DFT results

1. Si(100)-(2×1), with one OH and one H on each dimer, and every OH on the same side of the row, band of the symmetric C-H stretch of CH2 bonded to C and N (the lower in wavenumber of 2 such; one mode per cell) at the reacting site after the step O-H* + Hf(NEtMe)4 → O-Hf(NEtMe)3* + HNEtMe, 1.2 nm² cell: DFT (PBEsol) (remark: not checked against measurements; the product may have lower forms) absolute IR intensity A per cell (E-field perpendicular to the surface) 9.2 km/mol